With PBEsol + Boltzmann transport with a constant relaxation time, we obtain for BaMg2Sn2 (P4/nmm) (DFT-r2SCAN optimised crystal structure) (remark: the same calculation in r2SCAN missed its lab check on Hall coefficients for a constant mean free path; a component's sign depends on the scattering that is assumed; may not be converged; so anisotropic that a polycrystal's value can lie far from the mean) an ordinary weak-field Hall coefficient at 295 K (negative if electron-like) (field along a) of 6.89 ×10⁻¹⁰ m³/C, an ordinary weak-field Hall coefficient at 295 K (negative if electron-like) (field along c) of 0.682 ×10⁻¹⁰ m³/C and an ordinary weak-field Hall coefficient at 295 K (negative if electron-like) (averaged over directions) of 4.82 ×10⁻¹⁰ m³/C. With r²SCAN+SOC, we obtain for Ru9Zn7Sb8 (Fm-3m) (DFT-r2SCAN optimised crystal structure) a product ρλ of resistivity and mean free path (constant mean free path) of 39.6 ×10⁻¹⁶ Ω m². With one-shot HSE06 on r²SCAN+rVV10 orbitals and geometries, we obtain for a free-standing (101) film of 8 cation layers cut from non-polar orthorhombic (Pbcn) ZrO2 (indexed on a 5.0 × 5.6 × 5.2 Å cell, with 3 H2O taken up on each face per 41 Å² cell) (remark: the same calculation in r2SCAN+rVV10 missed its lab check; the Pbcn crystal isn't quite a minimum) a surface energy (mean of both faces, relative to the crystal and free H2O at 0 K) of -0.02 J/m2. With PBE0-D3(BJ)/SMD//B3LYP-D4, we obtain for the aqueous cleavage of the Si-O bond of SiF3-OSi(CH3)3 (a cluster model of a silylated oxide or low-k film) by F⁻ (1 M etchant, 3 more waters treated explicitly, associative channel) (remark: this method missed its lab check) a Gibbs energy of the product complex relative to the separated reactants (25 °C) of -3.5 kJ/mol. Calculations on the gas-phase dissociative electron attachment e⁻ + NbF5(PH3) → NbF4(PH3)⁻ + F with B2GP-PLYP-D3(BJ)//ωB97X-D3(BJ) (remark: not checked against measurements; a ground state's spin is unsure) yield a thermochemical threshold energy at 0 K of 4.17 eV. With RPBE//r²SCAN+rVV10, we obtain for the reaction 1/2 F2(g) → F(surface) on W(110) slab, initially bare, with F surface coverage of 10.6 atoms per square nanometre (0.85 nm² slab cell) (remark: r2SCAN+rVV10 missed its lab check) a mean reaction energy (from zero up to this coverage) of -3.53 eV and a mean reaction energy (from 7.1 per nm² up to this coverage) of -3.49 eV. Calculations on an O atom (in a molecule with no bond to the surface; bonded to H and C; accepting an H bond from O, donating an H bond to O) of intact adsorbed MeOH on amorphous SiO2 with 4.1 OH groups/nm² (coverage = 0.69/nm2) with PBEsol ΔSCF on r²SCAN+rVV10 geometries (remark: not checked against measurements; one small patch, and a learned potential made the glass; the surface is metastable, as it has a lower form) yield a core-level O 1s binding-energy shift (relative to O bonded to H and C in gaseous MeOH) of -0.39 eV. With binary-encounter-Bethe (BEB) theory on Hartree-Fock orbitals with an ωB97M-V threshold, we obtain for gaseous C5F10O (name: perfluoro(3-methyl-2-butanone)) a peak total electron-impact ionization cross section of 16.3 Å². With harmonic transition-state theory on r²SCAN+rVV10//rev-vdW-DF2, we obtain for the reaction Al(C2H5)3* → Al(C2H5)2* + C2H5* on Al-terminated Al3Ta(110) (remark: the same calculation in rev-vdW-DF2 missed its lab check on barriers; it probably has a faster way to split; an earlier saddle may be higher) a log10 of the forward rate constant in s⁻¹ (200 °C) of 11.8, a log10 of the forward rate constant in s⁻¹ (300 °C) of 12.2, a log10 of the forward rate constant in s⁻¹ (400 °C) of 12.3, a log10 of the backward rate constant in s⁻¹ (300 °C, per site at unit coverages) of 12.9 and a log10 of the reaction probability per collision from the gas (300 °C) of 0.0. Calculations on monoclinic (P21/c) Hf0.5Zr0.5O2 with Y on 6.25% of the cation sites and compensating vacancies on 1.56% of the O sites (clamped to the polar phase's (001) plane at -3% biaxial strain, in its own lowest orientation, one quasi-random Hf15Zr15Y2O63 cell) with LDA (remark: not checked against measurements) yield an energy relative to the polar Pca21 film of -12.5 meV per formula unit. With HSE06 + Boltzmann transport with a constant mean free path, we obtain for sudburyite (palladium antimonide) (DFT-r2SCAN optimised crystal structure) (remark: not checked against measurements) a transverse orbital magnetoresistance Δρ/ρ (averaged over three axes, with field times mean free path at 100 T nm) of 1.2 %, a transverse orbital magnetoresistance Δρ/ρ (averaged over three axes, with field times mean free path at 1000 T nm) of 30 %, a longitudinal orbital magnetoresistance Δρ/ρ (averaged over three axes, with field times mean free path at 100 T nm) of 0.69 % and a longitudinal orbital magnetoresistance Δρ/ρ (averaged over three axes, with field times mean free path at 1000 T nm) of 14 %. Calculations on CH3NCH2* on Mo(110) with optB88-vdW//rev-vdW-DF2 (remark: the same calculation in rev-vdW-DF2 missed its lab check on binding energies) yield a harmonic free energy of adsorption at 10 Pa (200 °C) of -1.28 eV, a harmonic free energy of adsorption at 10 Pa (300 °C) of -1.00 eV and a harmonic free energy of adsorption at 10 Pa (400 °C) of -0.73 eV. Calculations on the gas-phase reaction Mo(PF3)6 → Mo(PF3)5 + PF3 with PBE0-D3(BJ) (remark: this method missed its lab check) yield a bond dissociation enthalpy at 298 K of 188.4 kJ/mol and a reaction entropy at 298 K and 1 bar of 205 J/(mol K). Calculations on a surface Mg atom (bonded to 5 O, and to Cl of the adsorbate; 0.1 Å above the adsorbate-free surface's top heavy atom) beside intact adsorbed MoO2Cl2 on clean MgO(100) surface (coverage = 0.71/nm2) with r²SCAN ΔSCF on r²SCAN+rVV10 geometries (remark: its lab check passed, but had no case like this; its calibration, in a metal, may not carry over; a bond of the surface opens) yield a core-level Mg 2p3/2 binding energy (from the vacuum level of the adsorbate-free surface, calibrated to one measured line) of 53.83 eV. With r²SCAN-D4//ωB97X-D3(BJ), we obtain for the gas-phase dissociative ionization e⁻ + SiCl4(PMe3) → SiCl4 + PMe3⁺ + 2 e⁻ (remark: not checked against measurements) a thermochemical threshold energy at 0 K of 7.75 eV. With rev-vdW-DF2, we obtain for *SiBr2I → *SiBrI + *Br on TaSi2(10-12) (Si-terminated) (remark: not checked against measurements) a reaction energy (each species adsorbed separately) of -0.26 eV. Calculations on the gas-phase reaction WBr5 + SiH4 → WHBr4 + SiH3Br with transition-state theory on CCSD(T)//PBE0-D3(BJ) (remark: not checked against measurements; spin-orbit coupling is treated only roughly) yield a log10 of the rate per molecule in s⁻¹ under 100 Pa of the co-reactant (200 °C) of -3.9, a log10 of the rate per molecule in s⁻¹ under 100 Pa of the co-reactant (300 °C) of -2.7 and a log10 of the rate per molecule in s⁻¹ under 100 Pa of the co-reactant (400 °C) of -1.9. Calculations on a 5-atom Au cluster on the bare m-HfO2(-111) surface (lowest-energy structure found, unreacted with the surface) with r²SCAN+rVV10 (remark: this method missed its lab check; rests on an intact structure that is metastable against reacting with the surface) yield a binding energy per atom against isolated adatoms (positive if bound) of 1.12 eV, an energy to detach one atom as an isolated adatom of 0.86 eV, an energy per atom relative to the bulk metal of 1.21 eV, a binding energy per atom against free atoms (positive if bound) of 2.61 eV and an energy to split into adsorbed clusters of 3 and 2 atoms of 0.79 eV. With harmonic transition-state theory on r²SCAN+rVV10//rev-vdW-DF2, we obtain for Al(CH3)ClF* → Al(CH3)F* + Cl* on Al/Ir-terminated IrAl(110) (remark: the same calculation in rev-vdW-DF2 missed its lab check on barriers) a log10 of the forward rate constant in s⁻¹ (200 °C) of 9.7, a log10 of the forward rate constant in s⁻¹ (300 °C) of 10.2, a log10 of the forward rate constant in s⁻¹ (400 °C) of 10.6, a log10 of the backward rate constant in s⁻¹ (300 °C, per site at unit coverages) of 10.3 and a log10 of the reaction probability per collision from the gas (300 °C) of 0.0. Calculations on the gas-phase reaction Si(CH3)3(NHSi(CH3)3) + Si(O)(OSiH3)2 → Si(CH3)3(NHSi(OSiH3)2(OSi(CH3)3)) (second reactant: a molecular model of a silanone, which is an Si=O; surface modeled: silica) with collision theory for hard spheres 5 Å across (remark: not checked against measurements; no saddle was found, and the real rate may be far lower) yield a log10 of an upper bound on the rate constant in cm³ molecule⁻¹ s⁻¹ (100 °C, high-pressure limit) of -9.6, a log10 of an upper bound on the rate constant in cm³ molecule⁻¹ s⁻¹ (200 °C, high-pressure limit) of -9.5, a log10 of an upper bound on the rate constant in cm³ molecule⁻¹ s⁻¹ (300 °C, high-pressure limit) of -9.5 and a log10 of an upper bound on the rate constant in cm³ molecule⁻¹ s⁻¹ (400 °C, high-pressure limit) of -9.5. With HSE06 on r²SCAN geometries, we obtain for an In atom (bonded to 5 O; 2.81 Å from the defect) at an O vacancy holding one H (charge +1; as H on metal; the missing O was bonded to 2 In and 1 Ga; nearest metals In at 2.0 Å, In at 2.1 Å, Ga at 3.0 Å, In at 3.3 Å and Zn at 3.3 Å) in amorphous phase of In-Ga-Zn-O with 1:2:1 cation stoichiometry (remark: such values missed their lab check, which had only other elements; a learned potential made the glass) a quadrupole coupling C_Q of ¹¹⁵In of 313 MHz. With r²SCAN, we obtain for a Zn atom (bonded to 4 O at 1.96 to 2.17 Å) in amorphous ternary oxide containing indium and zinc in a mole ratio of 1 to 3 (quenched structure 4, no defects) (remark: such values missed their lab check; a learned potential made the glass) a quadrupole coupling C_Q of ⁶⁷Zn of 24.0 MHz and a field-gradient asymmetry η of 0.37. Calculations on an O atom (bonded to 3 In and 1 Zn; 3.04 Å from the defect) at an O vacancy (charge +2; the missing O was bonded to 1 In and 2 Zn; nearest metals In at 2.4 Å, Zn at 2.4 Å, Zn at 2.7 Å, In at 3.6 Å and In at 3.7 Å) in amorphous In-Zn oxide (In:Zn = 5:1) with r²SCAN (remark: such values missed their lab check; a learned potential made the glass) yield a quadrupole coupling C_Q of ¹⁷O of -1.93 MHz and a field-gradient asymmetry η of 0.64. Calculations on an O atom (bonded to 1 In, 2 Ga and 1 Zn; 2.73 Å from the defect) at interstitial H (charge -1; as H on metal; nearest metals Ga at 1.6 Å, Zn at 2.4 Å, Ga at 3.3 Å, Zn at 3.4 Å and Zn at 3.5 Å) in low-density non-crystalline InGaZnO4 (mass density 4.75 g/cm³) with LAK on r²SCAN geometries (remark: such values missed their lab check; a learned potential made the glass; usually not the lowest form at this charge) yield a quadrupole coupling C_Q of ¹⁷O of 2.36 MHz. Calculations on gaseous Si(SiCl3) (name: (trichlorosilyl)silicon) with ωB97M-V//ωB97X-D3(BJ) yield a change in the cation's energy on relaxing from the neutral's geometry (the cation is rearranged) of -0.39 eV and a change in the anion's energy on relaxing from the neutral's geometry of -1.06 eV. With HSE06 on r²SCAN+rVV10 geometries, we obtain for GaN in the flat-layer P6_3/mmc-type hexagonal structure (planarity imposed), cation sites 12.5% occupied by Ti and 4.17% vacant for charge neutrality (relaxed lattice parameters and positions (zero stress), one Ga40Ti6N48 SQS, no configurational averaging) (remark: not checked against measurements) a highest filled level relative to the wurtzite phase's (aligned at the anions) of -0.14 eV and a lowest empty level relative to the wurtzite phase's (aligned at the anions) of -0.25 eV. Calculations on a perovskite (SrTiO3)_4 cell with N occupying 2 of the O positions and 1 more left vacant (lowest-energy configuration found, zero stress, space group P1) with r²SCAN+rVV10 (remark: not checked against measurements) yield a mean bond length of Sr of 2.719 Å, a shortest bond of Sr of 2.527 Å, an effective coordination number of Sr of 9.8, a largest displacement of Sr from its ideal site of 0.18 Å, a mean bond length of Ti of 1.930 Å and a shortest bond of Ti of 1.780 Å. Calculations on the gas-phase dissociation iPrNH2 → NHiPr + H (parent molecule: isopropylamine) with B2GP-PLYP-D3(BJ)//ωB97X-D3(BJ) (remark: not checked against measurements) yield a bond dissociation energy at 0 K of 4.16 eV. With scalar-relativistic Hartree-Fock, we obtain for an isolated neutral Kr–Rb atom pair (b = 0 trajectory on the lowest electronic state found, as a function of relative translational energy) (remark: not checked against measurements) a distance of closest approach (at 1 eV) of 2.735 Å, a distance of closest approach (at 3 eV) of 2.368 Å, a distance of closest approach (at 10 eV) of 1.972 Å, a distance of closest approach (at 30 eV) of 1.601 Å, a distance of closest approach (at 100 eV) of 1.196 Å and a distance of closest approach (at 300 eV) of 0.889 Å. Calculations on Ru substituting for Rh at the Σ3 (112)[1-10] symmetric tilt grain boundary in RhAl with the CsCl structure (solute on the roomiest Rh site, 0.87 nm² of boundary per solute atom) with r²SCAN (remark: not checked against measurements) yield a segregation energy from a substitutional site in bulk RhAl (negative if bound) of 0.24 eV. With PBE0-D3(BJ)//ωB97X-D3(BJ), we obtain for the gas-phase dissociative electron attachment e⁻ + YCl3(OH2) → YCl2(OH2) + Cl⁻ (remark: not checked against measurements) a thermochemical threshold energy at 0 K of 2.00 eV. Calculations on a Pt atom occupying a Hf lattice site in HZO (Pc) (overall spin moment 1 μB when the defect charge is -1, 0 μB when it is -2, metastable arrangement when it is -1) with DD-r²SCAN (remark: such barriers missed their lab check, and real ones can be far lower) yield a classical capture barrier from the configuration-coordinate curves (electron capture at charge -1) of 1.16 eV and a Marcus capture barrier (electron capture at charge -1) of 1.47 eV.